Simulation summary

monoclinic Mg2CdBr6 (C2/m, monoclinic) by r²SCAN+D3(BJ) (remark: doubtful) → hole mass (harmonic mean over directions) 2.544 m_e
orthorhombic ordered ZnSe0.125Te0.875 (Fmm2, orthorhombic) by DFT-r2SCAN → hole mass (harmonic mean over directions) 0.234 m_e
zinc blende beryllium selenide, (111) in-plane biaxial strain of -3% by DFT-PBEsol → hole mass (harmonic mean over directions) 0.344 m_e, energy relative to the unstrained cell 19.49 meV/atom, mean in-plane stress, positive in tension -6.380 GPa
triclinic Ag2CdZn3Ga2S8 (P1, triclinic), uniaxial strain ∥ [010]: -3% by DFT-r2SCAN → hole mass (harmonic mean over directions) 0.558 m_e, energy relative to the unstrained cell 4.208 meV/atom, uniaxial stress, positive in tension -1.977 GPa
triclinic C4H5BrN2O (P-1, triclinic), (001) in-plane biaxial strain of -3% by TASK → hole mass (harmonic mean over directions) 3.154 m_e
orthorhombic Pb2ZnS3 (Immm, orthorhombic) by DFT-r2SCAN → hole mass (harmonic mean over directions) 0.295 m_e
tetragonal Ti2RuNiSb2 (I-42d, tetragonal) by vdW-DF3-opt1 → hole mass (harmonic mean over directions) 0.764 m_e
monoclinic Na6AsPS8 (Pm, monoclinic) by SG4 (remark: doubtful) → hole mass (harmonic mean over directions) 4.784 m_e
rhombohedral Lu6TeO12 (R-3, rhombohedral), at the lattice parameters of Sc6TeO12 by SOGGA11 → hole mass (harmonic mean over directions) 2.654 m_e
SrSiO3 (Pm-3m), -1% biaxial strain in the (001) plane by DFT-HSE06 (remark: doubtful) → hole mass (harmonic mean over directions) 0.873 m_e
trigonal In7GaSe4S4 (P3m1, trigonal) by SCAN+rVV10 → hole mass (harmonic mean over directions) 0.367 m_e
orthorhombic CsMg3ZnPAs2 (Pmm2, orthorhombic), (010) in-plane biaxial strain of -0.5% by GAM → hole mass (harmonic mean over directions) 0.419 m_e, median energy of the optical transitions 3.838 eV, energy relative to the unstrained cell 0.356 meV/atom, mean in-plane stress, positive in tension -0.356 GPa
tetragonal Zn2AlPN4 (I-4, tetragonal) by optB88-vdW → hole mass (harmonic mean over directions) 1.165 m_e
K2CaPbI6 (Fm-3m), on the lattice of K2CaPbBr6 by DFT (LDA) → hole mass (harmonic mean over directions) 0.880 m_e
orthorhombic ZrNAt (Pmmn, orthorhombic) by r²SCAN+D3(BJ) → hole mass (harmonic mean over directions) 0.312 m_e, shear modulus (Hill average) 26.94 GPa, Young's modulus (Hill average) 66.42 GPa, Poisson's ratio (Hill average) 0.233
tetragonal gallium(III) sulfide (I41md, tetragonal), ε = +2% along [001], all other strain components zero by DFT-r2SCAN → hole mass (harmonic mean over directions) 0.690 m_e, energy relative to the unstrained cell 1.457 meV/atom, uniaxial stress, positive in tension 1.129 GPa